CoPdGeSi (110) (P4mm, no. 99), t_film = 4.6 Å; PBE; computed Eg: 0.0 eV
MgCdSn2O6 (Cm); MACE-MPA-0 (machine-learned potential); bulk elastic modulus: 66 GPa
MgZn4O5 (100) (C2/m, no. 12), t_film = 8.7 Å; r2SCAN; mean nearest-neighbor separation: 1.976 angstrom; slab thickness between the outermost nuclei: 7.659 angstrom; smallest interatomic separation: 1.852 angstrom
Mo2Se3Te (P3m1, no. 156), neutral missing molybdenum atom (next to 3 Se and 3 Te), supercell size: 24 atoms, reference: pure elements; rev-vdW-DF2; formation energy E_f: 3.6 eV
D022 VNi3 (100) (I4/mmm, no. 139), t_film = 3.5 Å; PBE (remark: doubtful: it includes the strain energy of another functional's geometry); specific surface energy: 2.6 J/m^2
Si4Ge3C (P-43m); GFN1-xTB (tight binding); density of states within about 0.4 eV of the Fermi energy: 0.168 states/eV per atom; polycrystalline shear modulus in the Voigt-Reuss-Hill approximation: 46.68 GPa; Hill Young's modulus EH: 121.1 GPa; mixing enthalpy with respect to F-43m SiGe and F-43m SiC: 138.2 meV per atom; ν (Hill average): 0.297; estimated Vickers hardness (empirical correlation): 7.049 GPa
Ta4NbVN6 (P3, no. 143); BLYP; computed Eg: 0.0 eV
YSc2N3 (P2/m, no. 10), neutral missing nitrogen atom (site 3 of 4), 24-atom simulation cell; r2SCAN; computed widest gap in the density of states around EF: 0.700 eV; computed occupied-unoccupied gap: 0.000 eV
GeSi2N4 (Pm, no. 6), neutral missing germanium atom (site 1 of 2), supercell size: 28 atoms, reference: pure elements; PBEsol; formation energy E_f: 9.1 eV
InGaPAs (P3m1, no. 156), germanium-on-gallium substitution (next to 4 As), substitution level 1/9; HSE03 (remark: doubtful); total magnetization of the cell: 0.000 Bohr magnetons; maximum spin magnetic moment on a single atom: 0.000 Bohr magnetons
PtPdSn8 (100) (C222, no. 21), t_film = 9.8 Å; PBE; mean nearest-neighbor separation: 2.731 angstrom; slab thickness between the outermost nuclei: 9.053 angstrom; smallest interatomic separation: 2.684 angstrom
roquesite (copper indium sulfide), (110) surface, t_film = 3.9 Å; PBE; mean nearest-neighbor separation: 2.322 angstrom; slab thickness between the outermost nuclei: 2.528 angstrom; smallest interatomic separation: 2.220 angstrom
RhCo (10-10) (P6_3/mmc, no. 194), t_film = 9.0 Å; vdW-DF2; density of states within about 0.2 eV of the Fermi energy: 1.430 states/eV per atom; spin polarization near the Fermi level: -36.47 %; maximum spin magnetic moment on a single atom: 1.864 Bohr magnetons
Al2In4P2As3Sb (P1); r2SCAN; mh* (harmonic average over directions): 0.186 m0; mixing enthalpy with respect to Cm Al6P2As3Sb and Cm In6P2As3Sb: -3.579 meV per atom
AgBiMo2O8 (I-4, no. 82); PBEsol; D_calc: 6.736 g/cm3; mean nearest-neighbor separation: 1.889 angstrom; unit cell dimension a: 5.253 angstrom; unit cell dimension c: 11.38 angstrom; mean interatomic distance between molybdenum and its 4 nearest neighbouring atoms: 1.776 angstrom
Li2ZrTeO6 (R3, no. 146), neutral missing tellurium atom, supercell size: 40 atoms, reference: pure elements; PBE; formation energy E_f: 13.1 eV